DFT results

[r²SCAN] α-quartz SiO2 (P3221), P on Si's site next to interstitial H, charge 0, C1 symmetry, local vibrational mode: the 4th highest of 6, in a phonon gap (remark: its lab check passed, but had no case like this): harmonic wavenumber = 1018 cm-1